Calculated properties

Crystal & System & Functional & Remark & Result \\
\hline
NH$_3$ adsorbed on the MeCp-precovered Ir(211) surface (1.6 MeCp/nm²) & 1.82 nm² cell & RPBE//rev-vdW-DF2 & the same calculation in rev-vdW-DF2 missed its lab check on clean surfaces & adsorption energy (negative if bound) -0.60 eV \\
PH3 adsorbed on hydroxylated tetragonal SrTiO3(001), SrO-ended, with 3.3 OH that bridge two Sr and 3.3 lattice OH per nm² & coverage 0.83 per nm², intact & HSE06-D3//r2SCAN+rVV10 & not checked against measurements; the real surface's reconstruction is left out; the surface is metastable, as it has a lower form & adsorption energy (negative if bound) -0.51 eV \\
Rh(acac)(cod) adsorbed on Rh(211) & acac: acetylacetonate, cod: 1,5-cyclooctadiene & r2SCAN+rVV10//rev-vdW-DF2 & the same calculation in rev-vdW-DF2 missed its lab check; the slab's lower magnetic state isn't used & adsorption energy (negative if bound) -4.26 eV \\
adsorbed atomic I on Si-terminated NbSi$_2$(10$\bar{1}$2) precovered with 16.9 × 10¹⁴ Nb atoms/cm² & 1.53 nm² cell & rev-vdW-DF2 & this method missed its lab check on clean surfaces; the surface itself rearranges; the layer rearranges into a lower form than its reference; the layer is metastable & adsorption energy (negative if bound) -4.22 eV; change in adsorption energy from the clean surface (positive if weaker) -1.40 eV \\
HCl on Al/Ir-terminated IrAl(110) in the presence of preadsorbed chlorine (7.8 × 10¹⁴ atoms/cm²) & 1.02 nm² cell & RPBE//rev-vdW-DF2 & the same calculation in rev-vdW-DF2 missed its lab check on clean surfaces & adsorption energy (negative if bound) 0.04 eV; change in adsorption energy from the clean surface (positive if weaker) 0.06 eV \\
HCOOH adsorbed on bare bixbyite-structured In$_2$O$_3$(111) & coverage 0.56 per nm², intact & RPBE-D3//r2SCAN+rVV10 & at best metastable, as a reacted form is lower in r2SCAN+rVV10; a bond of the surface opens & adsorption energy (negative if bound) -0.53 eV \\
Mo(CH2CHCHCH2)3 adsorbed on Mo(110) precovered with 11.4 O per nm² & 1.75 nm² cell & RPBE//rev-vdW-DF2 & the same calculation in rev-vdW-DF2 missed its lab check on clean surfaces; the layer has a lower arrangement that the search missed & adsorption energy (negative if bound) -0.15 eV \\
GeH$_4$ on chlorinated rutile TiO$_2$(110) (2.6 terminal Cl and 2.6 bridging Cl per nm²) & coverage 0.87 per nm², intact & rev-vdW-DF2//r2SCAN+rVV10 & not checked against measurements; depends on the slab's thickness; at best metastable, as a reacted form is lower in r2SCAN+rVV10 & adsorption energy (negative if bound) -0.48 eV \\
Zr(NMe2)4 adsorbed on GaN(0001), with OH on three in four of the top Ga atoms and H2O on the rest & coverage 0.95 per nm², intact & ωB97M-V//r2SCAN+rVV10 & not checked against measurements; the slab has an unscreened polarization field; the surface is metastable, as it has a lower form; at best metastable, as a reacted form is lower in r2SCAN+rVV10 & adsorption energy (negative if bound) -1.10 eV \\